Computed values

gas-phase ion-pair formation e⁻ + InCl2(hmds) → InCl(hmds)⁺ + Cl⁻ + e⁻, hmds: bis(trimethylsilyl)amido / B2GP-PLYP-D3(BJ)//ωB97X-D3(BJ) (remark: not checked against measurements) / thermochemical threshold E_th(0 K): 6.94 eV
non-crystalline In–Ga–Zn oxide with [In]:[Ga]:[Zn] = 1:2:1, O atom (bonded to 3 Ga; 3.92 Å from the defect) at an O vacancy holding one H (charge -1; as H on metal; the missing O was bonded to 1 In and 2 Ga; nearest metals Ga at 1.9 Å, Ga at 1.9 Å, Zn at 3.0 Å, Ga at 3.1 Å and Ga at 3.2 Å) / LAK on r2SCAN geometries (remark: such values missed their lab check; a learned potential made the glass; it may ionize in a larger cell; metals trap two of the electrons, and in HSE06 such forms are almost never as stable as charge +1; includes a lasting rearrangement of the glass) / nuclear quadrupole coupling constant C_Q of ¹⁷O: 4.47 MHz
monoclinic hafnia (P21/c), Al–Cu defect pair (Al(Hf)–Cu(i)), charge +1, spin 1/2, about C1 symmetry, nucleus: O with 1 Al at 1.92 Å, 1 Cu at 1.95 Å and 2 Hf at 2.17 to 2.22 Å, 1.95 Å from the atom with the most spin / PBEsol on HSE06 geometries / isotropic part of the ¹⁷O hyperfine tensor: -36.1 MHz / A_dip(¹⁷O) (A∥ = A_iso + 2A_dip): -18.1 MHz / ¹⁷O quadrupolar coupling constant C_Q: 3.51 MHz / integrated spin magnetization in the atom's Voronoi volume: 0.108 electrons
Cl-modified Ge(100) (6.3 Cl atoms/nm² added to the clean p(2×2) buckled-dimer surface), recoil ejection of Cl from the surface, single trajectory, topmost Cl bonded to 1 surface Ge atom and given 4.026 eV of kinetic energy along the outward normal, 1.28 nm² supercell, T = 0 K / r2SCAN molecular dynamics / pull-back force on Cl at 13.21 fs: 2.43 eV/Å / pull-back force on Cl at 25.29 fs: 2.05 eV/Å / pull-back force on Cl at 43.78 fs: 1.47 eV/Å / pull-back force on Cl at 68.38 fs: 0.65 eV/Å / pull-back force on Cl at 99.64 fs: 0.28 eV/Å
homogeneous gas-phase protolytic reaction between RuOF3I and HI producing RuOF2I2 and HF / ωB97X-D3(BJ) / entropy of activation at 298 K with respect to the free reactants (singlet channel, 1 bar standard state): -152.5 J/(mol K) / ZPE contribution to ΔH‡ relative to the separated reactants on the singlet surface: -0.8 kJ mol⁻¹
alpha-quartz silicon dioxide, Ge–Hf defect pair (Ge(Si)–Hf(Si)), charge -1, spin 1/2, about C1 symmetry, nucleus: O with 1 Ge at 1.79 Å and 1 Hf at 1.92 Å, 1.79 Å from the atom with the most spin / r2SCAN on HSE06 geometries (remark: a lower, rearranged state exists) / ¹⁷O quadrupolar coupling constant C_Q: -3.62 MHz / integrated spin magnetization in the atom's Voronoi volume: 0.025 electrons
w-aluminum nitride, B–Si defect pair (B(Al)–Si(Al)), charge 0, spin 1/2, about C1 symmetry, nucleus: Al with 4 N at 1.89 to 1.94 Å, 3.09 Å from the atom with the most spin / DFT-HSE06 (remark: the isotropic part lacks core polarization) / isotropic ²⁷Al HFCC: 29.3 MHz / ²⁷Al anisotropic hyperfine constant b (A∥ = a + 2b): 1.82 MHz
gaseous TaCl4(StBu), name: (tert-butanethiolato)tetrachlorotantalum / G0W0@ωB97X-D3(BJ)//ωB97X-D3(BJ) (remark: not checked against measurements) / ionization energy of occupied level 19, counted from the highest, degenerate levels grouped: 22.1 eV / ionization energy of occupied level 20, counted from the highest, degenerate levels grouped: 22.8 eV / ionization energy of occupied level 21, counted from the highest, degenerate levels grouped: 24.6 eV / ionization energy of occupied level 22, counted from the highest, degenerate levels grouped: 25.3 eV / ionization energy of occupied level 23, counted from the highest, degenerate levels grouped: 26.4 eV
non-crystalline In–Ga–Zn oxide with [In]:[Ga]:[Zn] = 5:1:6, O atom (bonded to 1 Ga and 3 Zn; 3.68 Å from the defect) at an O vacancy (charge 0; the missing O was bonded to 2 In and 2 Zn; nearest metals In at 1.8 Å, In at 1.9 Å, Zn at 2.0 Å, Zn at 2.6 Å and Ga at 3.7 Å) / DFT-r2SCAN (remark: such values missed their lab check; a learned potential made the glass) / nuclear quadrupole coupling constant C_Q of ¹⁷O: -1.81 MHz / electric field gradient asymmetry parameter: 0.21
gaseous P(NHMe)3, name: tris(methylamino)phosphine / binary-encounter-Bethe (BEB) theory on G0W0 levels//ωB97X-D3(BJ) (remark: this method missed its lab check) / maximum total electron-impact ionization cross section: 21.1 Å²
R3m-phase InGaZnO4 doped on the Zn site at B/(B + Zn) = 25 at.% (3.1×10²¹ B atoms/cm³), Ga and Zn on separate crystal planes, periodically arranged neutral dopants, cell fixed to the undoped r2SCAN one, site point group m, spin-orbit interaction omitted / LAK on r2SCAN geometries (remark: not checked against measurements; the host is distorted throughout the cell; another form is close in energy, and other methods may prefer it) / Fermi energy above the conduction band edge for jellium doping of the pure host to the same electron density: 1.961 eV
B at the coincidence interface of Cu(111) with Ta-terminated WC-type TaN(0001), most stable interstitial site, one solute atom per 0.66 nm², matched at 4:3 surface cells, rotated by 30°, TaN strained by -0.6% and -0.6% / DFT-r2SCAN (remark: not checked against measurements; an idealized interface, with no sites tried inside the TaN) / segregation energy with respect to the interstitial solute in bulk Cu (negative if bound): -1.47 eV
PtSSe stacked AbC BaC on a PtS2 layer, its Se side down and S side up (Se-Pt-S), site order bottom to top, uppercase = anion, coherently strained layers / optB86b-vdW (remark: not checked against measurements) / E_v vs. top-surface vacuum level: -6.354 eV / CBM energy referenced to the top-surface vacuum level: -5.439 eV
germanium(IV) nitride (Ge3N4) (P63/m), β-Si3N4-type phase, tensile loading in the [10-10] direction, all other stresses zero / RPBE / tensile stress (true) at 15% extension: 29.1 GPa / tensile stress (true) at 17.5% extension: 31.9 GPa / tensile stress (true) at 20% extension: 34.0 GPa / tensile stress (true) at 21.2% extension: 34.1 GPa / tensile stress (true) at 21.9% extension: 34.0 GPa / tensile stress (true) at 22.5% extension: 32.0 GPa
amorphous phase of GeS2, reaction Ge-S + HBr → Ge-Br + H-S of one molecule with one Ge-S bond, local geometry of one site selected for a low transition state: Ge–S 2.21 Å, Ge–S–Ge 99°, 4 S nearest neighbours at the attacked Ge, 2 Ge at the leaving S / r2SCAN+rVV10 (remark: not checked against measurements; a learned potential made the glass) / encounter complex energy relative to the infinitely separated molecule and glass: -0.46 eV
non-crystalline In–Ga–Zn oxide with [In]:[Ga]:[Zn] = 2:3:1, H atom (neighbours Zn at 1.64 Å (which has 3 O), Zn at 1.66 Å (3 O); nearest O at 2.48 and 2.77 Å) at an O vacancy holding one H (charge -1; as H on metal; the missing O was bonded to 1 In, 1 Ga and 2 Zn; nearest metals Zn at 1.8 Å, Zn at 1.9 Å, Ga at 2.1 Å, In at 2.4 Å and In at 3.4 Å) / LAK on r2SCAN geometries (remark: such values missed their lab check, which had only other elements; a learned potential made the glass; metals trap two of the electrons, and in HSE06 such forms are almost never as stable as charge +1; the sign means little, as η is near 1) / NQCC C_Q for ²H: -0.045 MHz / electric field gradient asymmetry parameter: 0.87